- aqueous-phase hydrolysis of the Ga-O linkage by water in the GaF₂(H₂O)-OGa(OH)₂(H₂O) cluster representing Ga₂O₃, hydrolysis pathway, in pure water, 3 extra water molecules treated explicitly: ωB97M-V/SMD//B3LYP-D4 (remark: this method missed its lab check; includes the metal's uptake of water; the metal may hold too few waters; forms with a further bridge, which can be much lower, were left out) electronic energy of the exit-channel complex relative to the separated-reactant asymptote -83.5 kJ mol⁻¹
- the aqueous cleavage of the Si-Si bond of Si(OH)3-Si(SiH3)3 (a cluster model of silicon) by water, 3 further explicit waters, in pure water, associative path: ωB97M-V/SMD//B3LYP-D4 (remark: this method missed its lab check) electronic energy of the exit-channel complex relative to the separated-reactant asymptote -127.0 kJ mol⁻¹
- aqueous Si-N acid hydrolysis of Si(OH)₃-NHSi(NH₂)₃ (SiN cluster model) with H₃O⁺, extra explicit waters: 3, etchant: 1 M, mechanism: associative: ωB97M-V/SMD//B3LYP-D4 (remark: this method missed its lab check) electronic energy of the exit-channel complex relative to the separated-reactant asymptote -125.2 kJ mol⁻¹
- Si–Si cleavage through NH₃-assisted water attack on SiH₂F-SiH₃ (a molecular model of silicon) in aqueous solution, extra explicit waters: 3, etchant: 1 M, mechanism: associative: ωB97M-V/SMD//B3LYP-D4 (remark: this method missed its lab check) electronic energy of the exit-channel complex relative to the separated-reactant asymptote -146.0 kJ mol⁻¹
- aqueous Zr(OH)₃-OZr(OH)₃ + F⁻ reaction (Zr–O cleavage, ZrO₂ cluster model), microsolvated with 1 extra explicit H₂O, c(etchant) = 1 mol L⁻¹, new group adds to the metal first: ωB97M-V/SMD//B3LYP-D4 (remark: this method missed its lab check; includes the metal's uptake of water; the metal may hold too few waters; with so few waters the separated reactants lie too high, so the etchant seems too reactive; forms with a further bridge, which can be much lower, were left out) electronic energy of the exit-channel complex relative to the separated-reactant asymptote -99.2 kJ mol⁻¹